Simulation summary

Calculations on ZnO (P63mc) with Mn on 6.25% of the Zn sites (2.6×10²¹ cm⁻³) (periodic array of neutral dopants, at the undoped r2SCAN lattice, no spin-orbit coupling) with r2SCAN (remark: not checked against measurements; the valence band edge is ill-defined) yield a ΔE on doping, lowest split VBM level (majority spin) of -0.117 eV, a majority-spin VB edge spectral weight in the lowest split component of 69 %, a doping-induced energy shift of the second-lowest VBM sublevel, majority spin of 1.129 eV and a spectral weight of the next-to-lowest majority-spin level formed by the splitting of the top of the valence band of 22 %.
Calculations on a Ge atom (bonded to 4 N) of intact adsorbed Ge(NMe2)4 on bare Cu(111) (coverage 1.14 per nm²) with r²SCAN+rVV10 yield a shortest Ge–N bond length of 1.82 Å, a largest bonded Ge–N distance of 1.90 Å and a z coordinate relative to the highest non-hydrogen atom of the slab without adsorbate of 3.5 Å.
Calculations on a Zn atom (with a share of the trapped electrons; neighbours O at 1.99, 2.15 and 2.15 Å; nearest metal Zn at 2.42 Å; 1.63 Å from the defect) at an O vacancy (charge 0; the missing O was bonded to 1 Ga and 2 Zn; nearest metals Zn at 1.6 Å, Zn at 1.6 Å, Ga at 2.4 Å, Zn at 2.7 Å and Zn at 2.8 Å) in amorphous Ga-Zn oxide (Ga:Zn = 1:5) with LAK ΔSCF on r²SCAN geometries (remark: not checked against measurements; a learned potential made the glass) yield a XPS chemical shift ΔEb of the Zn 2p level relative to its mean in the defect-free film of -0.16 eV.
Calculations on an O atom (bonded to 2 Ga and 1 Zn at 1.86 to 2.01 Å) in amorphous Ga-Zn oxide (Ga:Zn = 1:1) (defect-free, quenched sample 3) with r2SCAN (remark: such values missed their lab check; a learned potential made the glass) yield a ¹⁷O QCC (C_Q) of -4.92 MHz and a quadrupole asymmetry parameter η of 0.56.